Compound & Space group & Method & Result \\
\hline
CaSb$_3$ & P-1 & r2SCAN+rVV10 & R(450 nm) 57 %; R(550 nm) 54 %; R(633 nm) 54 %; R(650 nm) 54 % \\
Rb$_3$SrPb$_2$F$_9$ & P-3m1 & r2SCAN & ΔE$_f$ -2.96 eV atom⁻¹ \\
BaPb(SO$_4$)$_2$ & Pmc2$_1$ & r2SCAN & non-SOC r2SCAN band gap 5.11 eV \\
TlZnInSe$_3$ & P2$_1$/m & r2SCAN+rVV10 & average Tl Bader charge 0.61 e; average Zn Bader charge 0.77 e; average In Bader charge 1.22 e; average Se Bader charge -0.87 e \\
Li3MnSbO6 & C2 & r2SCAN+U & Mn 3d PDOS per atom integrated over occupied states 4.8; occupied Mn 3d band center relative to the valence band maximum -3.41 eV; Sb 5s PDOS per atom integrated over occupied states 0.7; occupied Sb 5s band center relative to the valence band maximum -7.44 eV; Sb 5p PDOS per atom integrated over occupied states 1.0; occupied Sb 5p band center relative to the valence band maximum -4.31 eV \\
Y$_2$Pt$_9$Sn & P4/mmm & r2SCAN & average Y Bader charge 1.80 e; average Pt Bader charge -0.54 e; average Sn Bader charge 1.24 e \\
inverse weberite MnGaF$_5$·2H$_2$O & - & HSE06 & computed band gap E$_g$ 5.01 eV \\
BaNb$_2$F$_{12}$ & P1 & r2SCAN & average Bader volume of Ba 24.1 Å³; average Bader volume of Nb 8.6 Å³; average Bader volume of F 15.4 Å³ \\